[DFT (PBEsol)] monoclinic InAlN2 (space group Cm, no. 8), (010) surface, 8.3 Å film: E_vac − E_CBM = 4.3 eV
[DFT (PBE)] polar orthorhombic ZrO2, (100) surface, 5.3 Å film: valence band maximum below the vacuum level = 7.3 eV
[DFT (PBE)] tetragonal Fe2CoNi (space group P4/mmm, no. 123), (110) surface, 6.1 Å film: net magnetization = 2.1 Bohr magnetons per atom
[DFT-LDA] NbSiAs, thin (100)-oriented layer, about 10 Å thick, with Sn for the outermost As: mean density of states in a window of roughly ±0.2 eV centred on EF = 0.506 states/eV per atom